Simulation summary

## B2 HfRu (space group Pm-3m)
DFT (PBEsol) results
electronic density of states near the Fermi level (within about 0.2 eV): 0.224 states/eV per atom